At the PET-MAD-S 1.6 (machine-learned potential) level, Sc2Pd2LiAu (space group Amm2, orthorhombic) shows a shear modulus (Hill average) of 39.14 GPa, a Young's modulus (Hill average) of 102.8 GPa, a Poisson's ratio (Hill average) of 0.313, a longitudinal speed of sound in a polycrystal of 4.200 km/s, a transverse speed of sound in a polycrystal of 2.191 km/s and an elastic Debye temperature of 282.8 K.

At the DFT (PBEsol) level, Fe2NiPd (space group Cmmm, orthorhombic) (constrained to the Fe2PtPd lattice) shows a calculated band gap of 0.00 eV.

According to HSEsol, SnGe5 (space group Imm2, orthorhombic) (remark: doubtful) has a calculated band gap of 0.38 eV.

According to r2SCAN meta-GGA, CaCd3F8 (space group Pm-3m, cubic) has a density of 5.531 g/cm³, a mean distance to the nearest neighbour of 2.345 Å, a lattice constant a of 5.417 Å, a mean distance from Ca to its 8 nearest neighbours of 2.349 Å and a mean distance from Cd to its 8 nearest neighbours of 2.344 Å.

At the r2SCAN meta-GGA level, Ru (space group R-3m) shows a lattice constant a of 2.699 Å, a lattice constant c of 19.30 Å, a density of 12.40 g/cm³ and a mean distance to the nearest neighbour of 2.625 Å. Measurements on Ru (hcp, P63/mmc) find a density of 12.41 g/cm³ (298 K, uncertain).

According to r2SCAN meta-GGA, Cu2Ga3 (space group P-3m1, trigonal) has a volume of 14.9 Å³ per atom.

At the DFT (PBEsol) level, CoCuAl2 (space group P4/mmm, tetragonal) (constrained to the TiCuAl2 lattice) shows a density of states within about 0.2 eV of the Fermi level of 0.650 states/eV per atom, a mean Fermi velocity of 4.280 10⁵ m/s, a spin polarisation near the Fermi level of -21.68 % and a largest spin moment on one atom of 0.440 μB.

At the DFT-LDA level, Mg5S4Te (space group I-4, tetragonal) shows a formation energy of -1.29 eV per atom.

According to optB88-vdW, Hg4STe3 (space group P3m1, trigonal) has a calculated band gap of 0.00 eV.

At the r2SCAN meta-GGA level, Zn2SeS (space group P-4m2, tetragonal) shows an energy of mixing from ZnS and ZnSe in the F-43m structure of 10.47 meV/atom.

At the DFT (PBEsol) level, Y4SeS5 (space group P-1, triclinic) shows a mean electronic relative permittivity of 6.704 and a long-wavelength refractive index (mean over directions) of 2.589.

At the DFT (PBEsol) level, silver aluminum ditelluride (space group P-4m2, tetragonal) (remark: doubtful) shows a static dielectric constant of 11.4.

At the r2SCAN meta-GGA level, Zn2Sc6O (space group Fm-3m, cubic) shows a formation energy of -0.88 eV per atom.

According to DFT (PBEsol), Ti6Cu2RuZn3 (space group Cmmm, orthorhombic) has a longitudinal speed of sound in a polycrystal of 5.461 km/s, a transverse speed of sound in a polycrystal of 2.528 km/s and an elastic Debye temperature of 347.8 K.

According to r2SCAN meta-GGA, ZrHfRu2 (space group Fm-3m) (on the lattice of ZrNbRu2) has a density of states within about 0.2 eV of the Fermi level of 0.186 states/eV per atom, a mean Fermi velocity of 5.190 10⁵ m/s, a Drude plasma energy (mean over directions) of 4.467 eV and a resistivity times mean free path, ρλ (mean over directions) of 19.49 10⁻¹⁶ Ω m².

At the r2SCAN meta-GGA level, strontium dialuminate (space group C2/c, monoclinic) (under uniaxial strain of -2% in the [010] direction) shows a longest distance from Al to its first shell of neighbours of 1.809 Å and a mean transverse strain of 0.516 %.